We ran ωB97M-V/SMD//B3LYP-D4 on hydrolytic Si–N scission mediated by aqueous HF in a Si(NHSiH$_3$)$_3$-NH$_2$ cluster representing silicon nitride (3 extra explicit H2O, [etchant] = 1 M, associative pathway) (remark: this method missed its lab check; another of the molecules may react from a side branch more easily; ωB97M-V's Si-N barriers are far below those from measured etch rates) and found that its gas-phase electronic part of the Gibbs energy barrier at 25 °C is 31.3 kJ/mol, its continuum solvation part of the Gibbs energy barrier at 25 °C is -2.1 kJ/mol, its zero-point part of the Gibbs energy barrier at 25 °C is 4.3 kJ/mol, its thermal enthalpy part of the Gibbs energy barrier at 25 °C is -5.1 kJ/mol and its entropic (-TΔS) part of the Gibbs energy barrier at 25 °C is 13.2 kJ/mol.
When a shorted capacitor of wurtzite Al0.67Sc0.33N (0001) on Al(111) and under Ru(0001) (8 cation planes thick, ordered alloy with zigzag chains of the rarer cation, fcc Al and hcp Ru strained to fit the film, abrupt single-domain model) is calculated with TASK on r²SCAN+rVV10 geometries (remark: not checked against measurements; an electrode reconstructed), the difference between the polarities in the two interfaces' mean electron barrier (polarized up minus down) is 0.25 eV.
When one Ar atom on free-standing graphene with a divacancy whose 4 rim atoms each carry one H is calculated with rev-vdW-DF2 on r²SCAN+rVV10 geometries (remark: r2SCAN+rVV10 missed its lab check on the few such cases measured), the adsorption energy (in its physisorption well, negative if bound) is -0.120 eV.
We ran LAK on r²SCAN geometries on a Ga atom (neighbours O at 1.80, 1.82 and 1.86 Å; H at 1.69 Å; nearest metal Ga at 3.15 Å; 1.69 Å from the defect) at an O vacancy with one H 3.2 Å away (charge -1; as H on metal; the missing O was bonded to 3 In and 1 Ga; the metals nearest to the vacant site are Zn at 1.4 Å, In at 1.8 Å, In at 2.3 Å, Ga at 3.0 Å and Ga at 3.5 Å) in a-InGaZnO$_4$ (low density, 5.53 g/cc) (remark: such values missed their lab check; a learned potential made the glass; metals trap two of the electrons, and in HSE06 such forms are almost never as stable as charge +1; includes a lasting rearrangement of the glass) and found that its quadrupole coupling C_Q of ⁷¹Ga is -20.4 MHz and its field-gradient asymmetry η is 0.76.
When TiI4 adsorbed on the C2H5-precovered Al-terminated Al3Ti(110) surface (5.7 C2H5/nm²) (A = 1.4 nm²) is calculated with RPBE//rev-vdW-DF2 (remark: the same calculation in rev-vdW-DF2 missed its lab check on clean surfaces), the adsorption energy (negative if bound) is 0.30 eV.
When HCl adsorbed on Al/Rh-terminated RhAl(110) precovered with 7.9 P per nm² (1.01 nm² cell) is calculated with rev-vdW-DF2 (remark: this method missed its lab check on clean surfaces; the layer has a lower arrangement that the search missed; the search may have missed a lower arrangement of the layer), the adsorption energy (negative if bound) is -0.39 eV.
We ran r²SCAN on HSE06 geometries on Be on Al's site next to Zn on Al's site in wurtzite AlN (P63mc) (charge -1, spin 1/2, about Cs symmetry, nucleus: N with 1 Be at 1.81 Å, 2 Al at 1.90 Å and 1 Zn at 2.24 Å, with the most spin) and found that its quadrupole coupling eQVzz/h of ¹⁴N is 5.34 MHz and its net spin on the atom (in its Voronoi cell) is 0.596 electrons.
When Pca2₁ HfO$_2$ with 6.25% La on cation sites, compensated by vacancies on 1.56% of O sites ((111)-oriented film at -3% epitaxial strain, biaxial, one Hf$_{30}$La$_2$O$_{63}$ special quasirandom structure, uniform switching in which polar layers become spacers and vice versa) is calculated with HSE06 on r²SCAN+rVV10 geometries (remark: not checked against measurements), the switching barrier is 49.2 meV per formula unit.
We ran r2SCAN on Au at the Σ3 (112)[1-10] symmetric tilt grain boundary in bcc Mo (most stable site, one solute atom per 0.73 nm²) and found that its shortest Au-Mo distance from the solute is 2.71 Å, its Bader charge of the Au solute is -1.15 e and its Voronoi volume of the Au solute is 16.5 Å³.
When an O atom (bonded to 2 In and 1 Ga at 1.84 to 2.32 Å) in amorphous indium gallium oxide with an atomic In:Ga ratio of 2:1 (pristine, quenched model 5) is calculated with HSE06 on r²SCAN geometries (remark: such values missed their lab check; a learned potential made the glass), the quadrupole coupling C_Q of ¹⁷O is 3.92 MHz.
When the reaction Ir(MeCp)(chd)* → Ir(cyclo[CH2CHCHCHCHCH])(MeCp)* + H* on Ir(211) precovered with 7.7 NH per nm² (1.82 nm² cell, chd: 1,3-cyclohexadiene) is calculated with r²SCAN+rVV10//rev-vdW-DF2 (remark: the same calculation in rev-vdW-DF2 missed its lab check on clean surfaces' barriers; an adsorbate's ring lies on the surface, and has nearly left its metal; the barrier may be far too high, as the path may not begin at the reactant's lowest pose; the barrier may be too low, as DFT didn't follow the whole path; DFT didn't follow the whole path), the activation barrier from the adsorbed reactant is 1.80 eV.
We ran optB88-vdW//rev-vdW-DF2 on the reaction (CH3)2NNH2* → N(CH3)2* + NH2* on Ru(0001) precovered with 2.5 acac per nm² (1.59 nm² cell, acac: acetylacetonate) (remark: the same calculation in rev-vdW-DF2 missed its lab check on clean surfaces' barriers; any barrier to entering the layer is left out) and found that its energy of the transition state relative to the gas-phase reactant is -0.94 eV.